{"formula": "Li2TlF5", "sg": "Cmcm, No. 63", "xc": "r2SCAN", "mean atoms-in-molecules (AIM) basin volume for Li [Å^3]": 3.1, "mean atoms-in-molecules (AIM) basin volume for Tl [Å^3]": 16.0, "mean atoms-in-molecules (AIM) basin volume for F [Å^3]": 16.2}
{"formula": "Y4Ni3Ge12", "sg": "Pmm2, No. 25", "xc": "r2SCAN", "mean atoms-in-molecules (AIM) basin volume for Y [Å^3]": 15.5, "mean atoms-in-molecules (AIM) basin volume for Ni [Å^3]": 14.2, "mean atoms-in-molecules (AIM) basin volume for Ge [Å^3]": 20.5}
{"formula": "HgGaPaBr6", "sg": "P-31c, No. 163", "xc": "r2SCAN+rVV10", "mean atoms-in-molecules (AIM) basin volume for Hg [Å^3]": 40.9, "mean atoms-in-molecules (AIM) basin volume for Ga [Å^3]": 23.4, "mean atoms-in-molecules (AIM) basin volume for Pa [Å^3]": 19.3, "mean atoms-in-molecules (AIM) basin volume for Br [Å^3]": 40.5}
{"formula": "C12H16F4O4", "sg": "P-1, No. 2", "xc": "r2SCAN+rVV10", "mean atoms-in-molecules (AIM) basin volume for C [Å^3]": 6.7, "mean atoms-in-molecules (AIM) basin volume for H [Å^3]": 5.8, "mean atoms-in-molecules (AIM) basin volume for O [Å^3]": 15.6, "mean atoms-in-molecules (AIM) basin volume for F [Å^3]": 15.1}
{"formula": "MnGeOS", "sg": "Pbca, No. 61", "xc": "r2SCAN", "mean atoms-in-molecules (AIM) basin volume for Mn [Å^3]": 13.1, "mean atoms-in-molecules (AIM) basin volume for Ge [Å^3]": 15.4, "mean atoms-in-molecules (AIM) basin volume for O [Å^3]": 14.2, "mean atoms-in-molecules (AIM) basin volume for S [Å^3]": 25.3}
{"formula": "Sr2MgGa3Al4", "sg": "P-4m2, No. 115", "xc": "r2SCAN", "mean atoms-in-molecules (AIM) basin volume for Sr [Å^3]": 19.7, "mean atoms-in-molecules (AIM) basin volume for Mg [Å^3]": 7.5, "mean atoms-in-molecules (AIM) basin volume for Ga [Å^3]": 30.8, "mean atoms-in-molecules (AIM) basin volume for Al [Å^3]": 20.0}
{"formula": "Ba6AgN3", "sg": "P21/m", "xc": "r2SCAN+rVV10", "mean atoms-in-molecules (AIM) basin volume for Ag [Å^3]": 43.5, "mean atoms-in-molecules (AIM) basin volume for Ba [Å^3]": 35.6, "mean atoms-in-molecules (AIM) basin volume for N [Å^3]": 20.5}
{"formula": "defect stannite ZnGa2Se4", "sg": "I-42m, No. 121", "xc": "r2SCAN", "mean atoms-in-molecules (AIM) basin volume for Zn [Å^3]": 14.7, "mean atoms-in-molecules (AIM) basin volume for Ga [Å^3]": 14.6, "mean atoms-in-molecules (AIM) basin volume for Se [Å^3]": 31.1}